1. WGeSi [I4mm], neutral vacancy on the W sublattice (VW), 27 atoms per supercell: DFT (PBE) average outward breathing displacement of the defect's nearest neighbours -0.024 Å, greatest distance moved by any host atom 0.106 Å
2. NaCs$_{2}$AsO$_{4}$ [P2$_{1}$/m], neutral vacancy on the Na sublattice (VNa), 32 atoms per supercell: DFT (PBEsol) average outward breathing displacement of the defect's nearest neighbours 0.120 Å, greatest distance moved by any host atom 0.466 Å
3. TaWMoN3 [R3], neutral Ta-on-Mo antisite, 24-atom cell: r2SCAN meta-GGA average outward breathing displacement of the defect's nearest neighbours -0.022 Å, greatest distance moved by any host atom 0.029 Å
4. Al$_{2}$Ga$_{3}$In$_{3}$N$_{8}$ [Cm], neutral vacancy on the Ga sublattice (VGa) (site 2 of 3), 32 atoms per supercell: DFT (PBE) average outward breathing displacement of the defect's nearest neighbours 0.255 Å, greatest distance moved by any host atom 0.288 Å
5. Al$_{3}$FeLu$_{2}$ [R-3m], neutral vacancy on the Fe sublattice (VFe), 24 atoms per supercell: DFT (PBE) average outward breathing displacement of the defect's nearest neighbours 0.046 Å, greatest distance moved by any host atom 0.057 Å
6. Cu$_{2}$Ru$_{4}$Ta$_{3}$Ti$_{3}$ [P-3m1], neutral vacancy on the Ru sublattice (VRu) (8-fold site), 36 atoms per supercell: r2SCAN meta-GGA average outward breathing displacement of the defect's nearest neighbours -0.107 Å, greatest distance moved by any host atom 0.173 Å
7. 6R-calcium disilicide [R-3m], neutral vacancy on the Si sublattice (VSi) (site 1 of 2), 24 atoms per supercell: r2SCAN meta-GGA average outward breathing displacement of the defect's nearest neighbours -0.352 Å, greatest distance moved by any host atom 0.399 Å
8. SnSi4Ge5 [Cm], neutral Si vacancy (site 3 of 4), 30-atom cell: DFT (PBEsol) average outward breathing displacement of the defect's nearest neighbours -0.302 Å, greatest distance moved by any host atom 0.552 Å
9. HInO$_{2}$ [Pmn2$_{1}$], neutral vacancy on the O sublattice (VO) (site 2 of 2), 32 atoms per supercell: r2SCAN meta-GGA average outward breathing displacement of the defect's nearest neighbours 0.043 Å, greatest distance moved by any host atom 0.136 Å
10. TiHf$_{2}$S$_{6}$ [P-3m1], neutral Ti-on-Hf antisite defect (TiHf), 36 atoms per supercell: PBE+D3(BJ) average outward breathing displacement of the defect's nearest neighbours -0.075 Å, greatest distance moved by any host atom 0.077 Å
11. NiTiSi$_{2}$ [P4/mmm], neutral Si-on-Ti antisite defect (SiTi), 32 atoms per supercell: DFT-LDA average outward breathing displacement of the defect's nearest neighbours -0.077 Å, greatest distance moved by any host atom 0.227 Å
12. Ti2OSSe [P-6m2], neutral Ti vacancy (3-fold site), 30-atom cell: rev-vdW-DF2 average outward breathing displacement of the defect's nearest neighbours 0.417 Å, greatest distance moved by any host atom 0.418 Å
13. Ir$_{2}$RuTiO$_{8}$ [Pmmm], neutral vacancy on the Ir sublattice (VIr) (site 1 of 2), 24 atoms per supercell: DFT (PBE) average outward breathing displacement of the defect's nearest neighbours 0.144 Å, greatest distance moved by any host atom 0.211 Å
14. α-manganese telluride [P6$_{3}$/mmc], neutral vacancy on the Te sublattice (VTe), 36 atoms per supercell: DFT (PBE) average outward breathing displacement of the defect's nearest neighbours 0.317 Å, greatest distance moved by any host atom 0.365 Å
15. NbRuSr$_{2}$O$_{6}$ [I4/m], neutral vacancy on the O sublattice (VO) (6-fold site), 30 atoms per supercell: DFT (PBEsol) average outward breathing displacement of the defect's nearest neighbours -0.085 Å, greatest distance moved by any host atom 0.200 Å
16. Ga$_{4}$Te$_{2}$SeS [P3m1], neutral vacancy on the Ga sublattice (VGa) (site 1 of 4), 32 atoms per supercell: PBE+D3(BJ) average outward breathing displacement of the defect's nearest neighbours -0.583 Å, greatest distance moved by any host atom 1.239 Å
17. Zn$_{6}$S$_{2}$SeTe$_{3}$ [P3m1], neutral vacancy on the Te sublattice (VTe) (site 3 of 3), 36 atoms per supercell: DFT (PBEsol) average outward breathing displacement of the defect's nearest neighbours -0.407 Å, greatest distance moved by any host atom 0.694 Å
18. PtMo [P-6m2], neutral Mo-on-Pt antisite defect (MoPt), 36-atom simulation cell, -1% equibiaxial strain parallel to (0001): DFT (PBEsol) average outward breathing displacement of the defect's nearest neighbours -0.008 Å, greatest distance moved by any host atom 0.038 Å
19. AlInO$_{3}$ [P6$_{3}$/mmc], neutral Al-on-In antisite defect (AlIn), 30 atoms per supercell: DFT (PBEsol) average outward breathing displacement of the defect's nearest neighbours -0.188 Å, greatest distance moved by any host atom 0.190 Å
20. KBa2Nb3O9 [P-3m1], neutral O vacancy (site 1 of 2), 30-atom cell: DFT (PBEsol) average outward breathing displacement of the defect's nearest neighbours 0.073 Å, greatest distance moved by any host atom 0.078 Å
21. W$_{2}$TiCN$_{2}$ [P-6m2], neutral N-on-C antisite defect (NC), 24 atoms per supercell: r2SCAN meta-GGA average outward breathing displacement of the defect's nearest neighbours 0.005 Å, greatest distance moved by any host atom 0.014 Å
22. B1 magnesium oxide, neutral vacancy on the O sublattice (VO), 32 atoms per supercell: DFT (PBEsol) average outward breathing displacement of the defect's nearest neighbours 0.012 Å, greatest distance moved by any host atom 0.012 Å
23. InGa2Al2N5 [Cm], neutral N vacancy (next to 3 Ga and 1 In), 30-atom cell: r2SCAN meta-GGA average outward breathing displacement of the defect's nearest neighbours -0.069 Å, greatest distance moved by any host atom 0.240 Å
24. AlAu$_{2}$Mg [P6$_{3}$/mmc], neutral Au-on-Al antisite defect (AuAl), 32 atoms per supercell: DFT (PBE) average outward breathing displacement of the defect's nearest neighbours 0.131 Å, greatest distance moved by any host atom 0.131 Å
25. Mg3ZnO4 [C2/m], neutral Mg vacancy (site 1 of 2), 32-atom cell: DFT (PBEsol) average outward breathing displacement of the defect's nearest neighbours 0.155 Å, greatest distance moved by any host atom 0.192 Å
26. InGaAl4N6 [Cm], neutral In-on-Al antisite (site 2 of 4), 36-atom cell: DFT (PBEsol) average outward breathing displacement of the defect's nearest neighbours 0.197 Å, greatest distance moved by any host atom 0.211 Å
27. TaSiC$_{2}$ [P6$_{3}$mc], neutral Si-on-C antisite defect (SiC) (3-fold site), 32 atoms per supercell: DFT (PBE) average outward breathing displacement of the defect's nearest neighbours 0.139 Å, greatest distance moved by any host atom 0.798 Å
28. strontium hydride [Fm-3m], neutral vacancy on the Sr sublattice (VSr), 24 atoms per supercell: r2SCAN meta-GGA average outward breathing displacement of the defect's nearest neighbours 0.328 Å, greatest distance moved by any host atom 0.328 Å
29. ordered Ge$_{0.625}$Si$_{0.375}$ [Cm], neutral vacancy on the Ge sublattice (VGe) (site 1 of 5), 32 atoms per supercell: r2SCAN meta-GGA average outward breathing displacement of the defect's nearest neighbours -0.030 Å, greatest distance moved by any host atom 0.351 Å
30. P4Te3 [R-3m], neutral Te-on-P antisite (3-fold site), 28-atom cell: PBE+D3(BJ) average outward breathing displacement of the defect's nearest neighbours 0.265 Å, greatest distance moved by any host atom 0.438 Å
31. Ta3SnS6 [P63/mcm], neutral Ta vacancy (site 2 of 2), 40-atom cell: DFT (PBEsol) average outward breathing displacement of the defect's nearest neighbours 0.222 Å, greatest distance moved by any host atom 0.465 Å
32. Ga$_{2}$InScO$_{6}$ [P3m1], neutral vacancy on the O sublattice (VO) (next to 1 Ga and 3 In), 30 atoms per supercell: DFT (PBEsol) average outward breathing displacement of the defect's nearest neighbours -0.031 Å, greatest distance moved by any host atom 0.226 Å